Computed values

When MgMnO₃ ilmenite is calculated with DFT (PBE) (remark: doubtful), the reciprocal of the direction-averaged inverse hole effective mass is 3.853 m0.
When La4 O9 Y2 (space group C2/m, monoclinic) is calculated with DFT (r2SCAN), the reciprocal of the direction-averaged inverse hole effective mass is 1.990 m0.
We ran DFT (PBE) on PbCdSe2 (space group P3m1) and found that its reciprocal of the direction-averaged inverse hole effective mass is 0.650 m0.
We ran DFT (LDA) on La1 O6 Sc2 Y1 (space group Cm, monoclinic) (ε_biax = -1% in the (001) plane) (remark: doubtful) and found that its reciprocal of the direction-averaged inverse hole effective mass is 1.892 m0.
When Cu1 Li1 O1 (space group I4/mmm, tetragonal) (+1.12% [110]/[001] shear strain) is calculated with PBEsol+D3(BJ), the reciprocal of the direction-averaged inverse hole effective mass is 2.545 m0, the strain energy per atom is 0.106 meV atom⁻¹ and the shearing stress (τ) is 0.270 GPa.
When InGaAl4N6 (space group Cm) is calculated with DFT (PBE) (remark: doubtful), the reciprocal of the direction-averaged inverse hole effective mass is 0.869 m0.
When Ge3Si5 (space group Cm) (+2% uniaxial strain along [100]) is calculated with DFT (PBE), the reciprocal of the direction-averaged inverse hole effective mass is 0.166 m0.
We ran GLLB-SC on KTaO3 (space group Pnma) and found that its reciprocal of the direction-averaged inverse hole effective mass is 2.048 m0.
When In4PAs2Sb (space group Pmm2) is calculated with mBJ, the reciprocal of the direction-averaged inverse hole effective mass is 0.114 m0.
We ran DFT (r2SCAN) on Al1 O6 Sc2 Y1 (space group P-6m2, hexagonal) (remark: doubtful) and found that its reciprocal of the direction-averaged inverse hole effective mass is 2.874 m0.
We ran PBE+U on Cu2 K3 O2 Rb3 (space group P-4m2, tetragonal) (remark: doubtful: the gap is so narrow that the bands may be inverted) and found that its reciprocal of the direction-averaged inverse hole effective mass is 1.212 m0.
We ran DFT (PBEsol) on Al1 N2 Sc1 (space group Cm, monoclinic) (ε_biax = -0.5% in the (010) plane) and found that its reciprocal of the direction-averaged inverse hole effective mass is 2.894 m0.
When O4 Sn1 Ti1 (space group Pnc2, orthorhombic) (uniaxially strained by -1.6% along [010]) is calculated with DFT (PBE) (remark: doubtful), the reciprocal of the direction-averaged inverse hole effective mass is 1.836 m0.
When Pt1 S4 Zr1 (space group P2/m, monoclinic) (ε_biax = +1.5% in the (100) plane) is calculated with rev-vdW-DF2, the reciprocal of the direction-averaged inverse hole effective mass is 0.586 m0, the strain energy per atom is 3.685 meV atom⁻¹ and the average in-plane normal stress (+ tensile, − compressive) is 1.983 GPa.
We ran DFT (PBEsol) on Sc5Al2N7 (space group C2/m) (remark: doubtful: the gap is so narrow that the bands may be inverted) and found that its reciprocal of the direction-averaged inverse hole effective mass is 0.394 m0.
When beta-TaNO (uniaxially strained by -3.6% along [001]) is calculated with DFT (PBE) (remark: doubtful), the reciprocal of the direction-averaged inverse hole effective mass is 1.226 m0.
When S (space group P3₂21, trigonal) (external pressure of 1.5 GPa) is calculated with PBE+D3(BJ), the reciprocal of the direction-averaged inverse hole effective mass is 0.630 m0.
When Sn2SSe3 (space group C2/m) (+2% biaxial strain in the (100) plane, other dimensions held) is calculated with PBEsol+D3 (remark: doubtful), the reciprocal of the direction-averaged inverse hole effective mass is 0.499 m0.
When Al1 As3 Ga2 (space group P3m1, trigonal) (ε_biax = +2.4% in the (0001) plane) is calculated with PW91, the reciprocal of the direction-averaged inverse hole effective mass is 0.460 m0.
When rhombohedral LaAlO₃ is calculated with DFT (LDA) (remark: doubtful), the reciprocal of the direction-averaged inverse hole effective mass is 1.609 m0.
When matlockite-type BaFI (uniaxially strained by +1.6% along [100]) is calculated with mBJ (remark: doubtful), the reciprocal of the direction-averaged inverse hole effective mass is 1.181 m0.
When Al1 Ga1 P2 (space group P3m1, trigonal) (ε_biax = +2% in the (0001) plane) is calculated with DFT (PBE), the reciprocal of the direction-averaged inverse hole effective mass is 0.276 m0, the strain energy per atom is 8.576 meV atom⁻¹ and the average in-plane normal stress (+ tensile, − compressive) is 3.407 GPa.
When Ba1 O6 Sr1 Zr2 (space group Amm2, orthorhombic) (ε_biax = +3% in the (001) plane) is calculated with DFT (PBEsol) (remark: doubtful), the reciprocal of the direction-averaged inverse hole effective mass is 1.270 m0.
We ran DFT (LDA) on Al4GeSiS10 (space group Pmn21) (remark: doubtful) and found that its reciprocal of the direction-averaged inverse hole effective mass is 1.416 m0.